Crystal & Space group & System & Functional & Result \\
\hline
AlScYN$_3$ & Imm2, #44 & - & PBEsol & longest distance from N to its first shell of neighbours 2.361 Å \\
SnGe2N4 & P21/m & -1.5% biaxial strain in the (100) plane & r2SCAN & longest distance from N to its first shell of neighbours 2.046 Å; strain normal to the (100) plane 1.436 % \\
AlGaNP & Pmm2, #25 & - & PBE & longest distance from N to its first shell of neighbours 2.094 Å \\
B$_2$NAs & C2/m, #12 & (001) biaxial strain, ε = -2% & rVV10 & longest distance from N to its first shell of neighbours 1.519 Å; strain normal to the (001) plane 0.423 % \\
Ge$_2$SiN$_4$ & P2$_1$/m, #11 & (001) biaxial strain, ε = +1.5% & PBEsol & longest distance from N to its first shell of neighbours 1.865 Å; strain normal to the (001) plane -1.152 % \\
AlSc$_5$N$_6$ & P2/m, #10 & -3% axial strain in the [001] direction & PBEsol & longest distance from N to its first shell of neighbours 2.242 Å; mean transverse strain 0.598 % \\
AlGaSc$_2$N$_4$ & Cm, #8 & (001) biaxial strain, ε = -1.5% & PBE & longest distance from N to its first shell of neighbours 2.419 Å; strain normal to the (001) plane 1.368 % \\
Ga$_2$NP & Pm, #6 & (100) biaxial strain, ε = +1% & PBEsol & longest distance from N to its first shell of neighbours 2.152 Å; strain normal to the (100) plane -0.637 % \\
In3AlB2N6 & Cm & at 2.5 GPa & r2SCAN & longest distance from N to its first shell of neighbours 1.870 Å; change in volume -1.459 % \\
Nb$_2$ZrN$_3$ & Immm, #71 & (100) biaxial strain, ε = +1.2% & PBE & longest distance from N to its first shell of neighbours 2.312 Å; strain normal to the (100) plane -0.796 % \\
GaInSc$_4$N$_6$ & C2/m, #12 & (001) biaxial strain, ε = -1.5% & PBE & longest distance from N to its first shell of neighbours 2.342 Å; strain normal to the (001) plane 1.403 % \\
ScAlN2 & C2/m & -2% uniaxial strain along [001] & PBEsol & longest distance from N to its first shell of neighbours 2.203 Å; mean transverse strain 0.414 % \\
Al$_3$B$_4$N$_7$ & Cm, #8 & at 2 GPa & r2SCAN+rVV10 & longest distance from N to its first shell of neighbours 1.574 Å; change in volume -4.943 % \\
Y$_3$LaN$_4$ & Cmmm, #65 & (001) biaxial strain, ε = -1% & PBEsol & longest distance from N to its first shell of neighbours 2.528 Å; strain normal to the (001) plane 0.610 % \\
GaIn$_5$N$_6$ & Pmm2, #25 & - & PBE & longest distance from N to its first shell of neighbours 2.201 Å \\
InSc$_2$YN$_4$ & Pmmm, #47 & - & PBEsol & longest distance from N to its first shell of neighbours 2.336 Å \\